formula, symmetry, functional, compression modulus [GPa]
ZrGe8Si3Se24, C2, r2SCAN+rVV10, 23
Ca3WO6, P21/c, r²SCAN, 132
Ta2MoSi6, C222, r2SCAN+rVV10, 206
scandium zirconium silicide Sc2ZrSi2, P4/mbm, r²SCAN, 104
cesium gadolinium oxide CsGdO2, P63/mmc, r²SCAN, 82
intermetallic TaFe2Be3, P6/mmm, GGA-PBEsol, 205
intermetallic ZrAgIn, Pnma, r²SCAN, 97
tantalum molybdenum nitride TaMoN2, C2/m, r²SCAN, 309
iron tantalum silicide Fe2TaSi, Fm-3m, r²SCAN, 222
GeAs2O5, Pbcn, r²SCAN, 101
BaY2Sc29S32, P4/mmm, r²SCAN, 101
iridium silicide Ir2Si3, P63/mmc, r²SCAN, 210